When a (100)-oriented surface of LuFe<sub>4</sub>Ge<sub>2</sub> in P4<sub>2</sub>/mnm (film 10.5 angstroms in thickness) is calculated with DFT-PBEsol, the calculated band gap is 0.00 eV.
When a neutral Cu-on-Pt antisite (next to 2 Cu and 10 Pt) in Pt8Cu in I4/mmm (27-atom cell) is calculated with DFT-r2SCAN, the density of states within about 0.4 eV of the Fermi level is 1.159 states/eV per atom.
We ran PET-MAD-S 1.6+D3(BJ) (machine-learned potential) on ScIn2Ga2N5 in Cm and found that its shear modulus (Hill average) is 67.17 GPa, its Young's modulus (Hill average) is 176.4 GPa, its Poisson's ratio (Hill average) is 0.313, its longitudinal speed of sound in a polycrystal is 6.428 km/s, its transverse speed of sound in a polycrystal is 3.354 km/s and its elastic Debye temperature is 469.7 K.
We ran HSE06+D3(BJ) on MoReS<sub>2</sub>Te<sub>2</sub> in Cm and found that its volume is 19.8 Å³/atom.
We ran DFT-PBEsol on Ga<sub>Pb</sub> in PbRu<sub>2</sub>ZrO<sub>6</sub> in R3 (1 in every 4 substituted) and found that its substitution energy is -0.90 eV.
We ran DFT-r2SCAN on Cd substituting for In (next to 1 P and 3 Sb) in In3Ga3PSb5 in Cm (1 in 9) and found that its calculated gap between filled and empty levels is 0.000 eV.
We ran MS-PBEl on Au<sub>Ag</sub> in Zr<sub>2</sub>AgSe<sub>4</sub> in I4<sub>1</sub>/amd (1 in every 4 substituted) and found that its density of states within about 0.4 eV of the Fermi level is 0.433 states/eV per atom.
We ran DFT-r2SCAN on neutral Ta<sub>Al</sub> (site 1 of 2) in ordered AlTa<sub>0.5</sub>Nb<sub>0.5</sub>O<sub>4</sub> in C2 (24-atom host supercell) (remark: doubtful: the moment doesn't fit the electron count, so bands are partly filled on this k-mesh) and found that its net spin moment of the cell is 0.927 μB and its largest spin moment on one atom is 0.698 μB.
When a (010)-oriented surface of Sc<sub>2</sub>Se<sub>3</sub> in P2<sub>1</sub>/m (film 3.8 angstroms in thickness) is calculated with mBEEF, the ionization energy is 6.54 eV.
We ran DFT-HSE06 on Si<sub>P</sub> (site 2 of 5) in In<sub>5</sub>AlP<sub>5</sub>Sb in P3m1 (1 in every 15 substituted) (remark: doubtful) and found that its net spin moment of the cell is 0.000 μB and its largest spin moment on one atom is 0.000 μB.
When a (100)-oriented surface of Pt<sub>2</sub>Pd<sub>2</sub>Ni<sub>5</sub> in C2/m (film 10.4 angstroms in thickness) is calculated with DFT-HSE06 (remark: doubtful), the work function is 4.33 eV.
When LaCoH<sub>6</sub> in R-3m is calculated with DFT-HSE06, the calculated widest gap near the Fermi level is 3.141 eV and the calculated gap between filled and empty levels is 3.141 eV.
When CuFe2S3 in Pnma is calculated with optB88-vdW (remark: doubtful: the run may have ended in a false, metastable or unconverged electronic or spin state), the density of states within about 0.4 eV of the Fermi level is 0.700 states/eV per atom.
When Ta<sub>6</sub>W<sub>5</sub>Mo in Immm is calculated with HISS, the calculated band gap is 0.00 eV.
When Sb<sub>Te</sub> (site 2 of 4) in TaWS<sub>2</sub>Te<sub>2</sub> in P3m1 (1 in every 12 substituted) is calculated with r2SCAN+D3(BJ), the lattice constant a is 3.337 Å, the lattice constant c is 26.92 Å, the mean distance from the doped site to its 3 nearest neighbours is 2.962 Å and the change in volume per atom is -1.603 %.
We ran rVV10 on Bi<sub>Ta</sub> (site 1 of 2) in Ta<sub>2</sub>CrSe<sub>4</sub>Te<sub>2</sub> in P3m1 (1 in every 8 substituted) (remark: doubtful) and found that its change in volume per atom is 5.358 %.
We ran DFT-r2SCAN on a (100)-oriented surface of MgCd<sub>2</sub>O<sub>3</sub> in Cmc2<sub>1</sub> (film 15.8 angstroms in thickness) and found that its electron affinity is 4.60 eV.
We ran r2SCAN+D3(BJ) on neutral Vac<sub>Cl</sub> in NbSe<sub>2</sub>ICl in P-1 (30-atom simulation cell, with respect to the elemental phases) and found that its formation energy is 2.98 eV.
When LaRu<sub>2</sub>Sb<sub>2</sub> in Fmmm is calculated with DFT-PBEsol (remark: doubtful: it relaxed to a cell whose proportions differ from the given one's by over 8%), the volume is 21.5 Å³/atom.
When neutral Ba<sub>i</sub> in Ba<sub>2</sub>Pd<sub>3</sub>AgSb<sub>4</sub> in P-4m2 (30-atom simulation cell, with respect to the elemental phases) is calculated with PET-MAD-S 1.6 (machine-learned potential), the formation energy is 2.83 eV.
When CrIr<sub>3</sub> in P6<sub>3</sub>/mmc is calculated with SevenNet-0 (machine-learned potential), the formation energy is -0.27 eV/atom.
When LiCu<sub>2</sub>TaSe<sub>3</sub>S in Cm is calculated with DFT-HSE06, the formation energy is -0.86 eV/atom.
We ran DFT-r2SCAN on PtSbAs in P2<sub>1</sub>3 and found that its lattice constant a is 6.261 Å.
We ran DFT-HSE06 on a (010)-oriented surface of ordered AlP<sub>0.8</sub>As<sub>0.2</sub> in Cm (film 3.9 angstroms in thickness) and found that its mean distance to the nearest neighbour is 2.297 Å, its distance between the film's outermost nuclei is 2.658 Å and its shortest distance between two atoms is 2.283 Å.
We ran SOGGA on neutral Vac<sub>P</sub> (next to 5 Co and 1 Ni) in Co<sub>3</sub>NiP<sub>4</sub> in Pm (32-atom host supercell) and found that its density of states within about 0.4 eV of the Fermi level is 0.503 states/eV per atom.
We ran DFT-HSE06 on In<sub>Sn</sub> in Pb<sub>5</sub>Sn<sub>2</sub>Se<sub>7</sub> in P-1 (1 in every 4 substituted) (remark: doubtful: it includes the strain energy of another functional's geometry) and found that its substitution energy is -0.08 eV.
We ran DFT-PBEsol on a (010)-oriented surface of Sc<sub>3</sub>Mn<sub>2</sub>PdGe<sub>3</sub> in Amm2 (film 5.6 angstroms in thickness) (remark: not the ground state) and found that its density of states within about 0.2 eV of the Fermi level is 0.903 states/eV per atom, its spin polarisation near the Fermi level is -8.58 % and its largest spin moment on one atom is 3.213 μB.
We ran r2SCAN+D3(BJ) on Mo substituting for Ta in 1T-TaS2 in P-3m1 (1 in 9) (remark: doubtful: a reported test of magnetic order or of stability may not show what is said of it) and found that its density of states within about 0.4 eV of the Fermi level is 0.347 states/eV per atom.
We ran DFT (LDA) on a (110)-oriented surface of CaY<sub>2</sub>Pd in P4/mmm (film 10.0 angstroms in thickness) (remark: doubtful: it includes the strain energy of another functional's geometry) and found that its surface energy is 0.87 J/m2.
When H substituting for O (site 1 of 3) in Sr3Fe2O7 in I4/mmm (1 in 28) is calculated with DFT-HSE06, the net spin moment of the cell is 33 μB and the largest spin moment on one atom is 3.764 μB.
We ran HSE12s on As<sub>Se</sub> (site 2 of 3) in ordered VSnS<sub>2.5</sub>Se<sub>1.5</sub> in Pm (1 in every 6 substituted) and found that its net spin moment of the cell is 5.489 μB and its largest spin moment on one atom is 1.785 μB.
We ran DFT (LDA) on a neutral S interstitial in MnSnIn4S8 in R3m (28-atom cell) (remark: not the ground state) and found that its density of states within about 0.4 eV of the Fermi level is 0.268 states/eV per atom, its spin polarisation near the Fermi level is -65.68 %, its net spin moment of the cell is 3.902 μB and its largest spin moment on one atom is 2.229 μB.